PBEsol+SOC run on Fe9PtPd2(0001) surface (P-3m1), thickness t = 6.4 Å finished: surface energy γ = 2.21 J m-2
DFT-LDA run on PbCd2ZnSe4 (Cm), (010) surface, 8.5 Å film finished: conduction band minimum below the vacuum level = 4.08 eV
r²SCAN run on ScHfZr6 (P-6m2) finished: density of states within about 0.4 eV of the Fermi energy = 0.852 states/eV per atom
r²SCAN run on Sn2HgBi2 (P-1), (100) surface, 13.2 Å film finished: density of states within about 0.2 eV of the Fermi energy = 0.443 states/eV per atom
r²SCAN run on ordered AlSb0.5P0.5 (I-42d) finished: ΔH_mix relative to AlP (P42/mnm) and AlSb (P42/mnm) = 77.22 meV per atom
r²SCAN+SOC run on YW4O12 (I4/mmm), point defect H_i^{×}, relative to the pure elements, supercell of 34 atoms (remark: doubtful: it includes the strain energy of another functional's geometry) finished: defect formation energy = 3.38 eV
r²SCAN-L run on NbWSiC3 (P3m1) finished: density of states within about 0.4 eV of the Fermi energy = 0.413 states/eV per atom
r²SCAN+SOC run on Sc4N2Se3(010) surface (C2/m), thickness t = 7.3 Å (remark: doubtful: it includes the strain energy of another functional's geometry) finished: surface energy γ = 1.12 J m-2
GGA-PBEsol run on Zr2Nb2CN (P4mm), point defect Hf_Zr (next to 1 N), dopant: Hf, 5.56% finished: density of states within about 0.4 eV of the Fermi energy = 0.720 states/eV per atom
HSE run on Mo3GaSe3 (P63/m), Al substituting for Ga, 1 in 4 (remark: doubtful: it includes the strain energy of another functional's geometry) finished: energy of substitution = 0.69 eV
r²SCAN run on CuTiGe (I4/mmm), (001) surface, 13.0 Å film finished: density of states within about 0.2 eV of the Fermi energy = 0.500 states/eV per atom
rVV10 run on AgSe2O5 (P-1), point defect Vac_O^{×} (site 5 of 5), calculated in a cell of 32 atoms finished: average displacement of first-nearest-neighbor atoms away from the defect site = -0.287 angstrom, largest displacement magnitude among host-lattice atoms = 0.336 angstrom